Compound & Space group & Method & Result \\
\hline
W2HfO6 & P42/mnm, tetragonal & r2SCAN & rigidity modulus 100 GPa; Young's modulus (Y) 264 GPa \\
K3Si2F11 & I4/mmm, tetragonal & PBE & net magnetic moment μ 0.0 Bohr magnetons per atom \\
UTiO4 & C2/c & r2SCAN & net magnetic moment μ 0.0 Bohr magnetons per atom \\
Na4Ba3Pd3 & Cmmm & r2SCAN+rVV10 & enthalpy of formation -0.3 eV atom⁻¹ \\